Crystal; Symmetry; System; Method; Remark; Result
Al3IrLa; I4mm; Zr_La defect, 1 in every 5 substituted; hybrid DFT (HSE06); -; D(E) averaged from about 0.4 eV below to about 0.4 eV above EF 0.448 states/eV per atom
VNb8; I4/mmm; neutral Va_Nb defect (8-fold site), 27-atom host supercell; DFT-PBEsol; -; D(E) averaged from about 0.4 eV below to about 0.4 eV above EF 1.334 states/eV per atom
Co2IrCr; Cmcm; -; PBEsol+DMFT; -; "largest long-lived d-shell local moment in the paramagnetic state 0.274 μ_B; largest instantaneous d-shell magnetic moment 2.038 μ_B; QP mass enhancement 1.462"
A15 V3Ge; Pm-3n; Be substituting for Ge, 1 in 8; MACE-MPA-0 (machine-learned potential); -; substitution energy E_sub 0.89 eV
YSeF(11-20) surface; P6_3/mmc; slab thickness = 5.9 Å; HISS; -; VBM depth below vacuum 6.77 eV
Al3GaAs4; P-43m; -; PET-MAD-S 1.6 (machine-learned potential); -; E_form -0.57 eV atom⁻¹
WUC2(100) surface; Pnma; slab thickness = 11.2 Å; LDA (VWN); doubtful: it includes the strain energy of another functional's geometry; E_surf 3.89 J m⁻²
ZrI2; -; S_I defect (site 1 of 2) in a sheet, 1 in every 24 substituted; hybrid DFT (HSE06); doubtful; EA 3.67 eV
HgRb2GeSe4; I-42m; -; DFT-PBEsol; -; "C13 8.73 GPa; C33 67.18 GPa; C44 6.24 GPa; ν_VRH 0.301; longitudinal wave speed cL in a polycrystal 2.531 km s⁻¹; transverse sound velocity vt of the polycrystalline aggregate 1.349 km s⁻¹"
CdSb2; P-3m1; (0001) surface, 16.4 Å film; hybrid DFT (HSE06); -; calculated bandgap energy 0.00 eV
CuInLaTlCl6; R3; -; DFT-PBEsol; -; "D_calc 4.330 g cm⁻³; average nearest-neighbor distance 2.646 Å; unit-cell parameter a 7.330 Å; mean separation ⟨d⟩ between indium and its 6 closest neighbors 3.072 Å; mean separation ⟨d⟩ between copper and its 6 closest neighbors 2.540 Å"
PtPd5Mg2B; I4mm; -; PET-OMat-S (machine-learned potential); -; compression modulus 143 GPa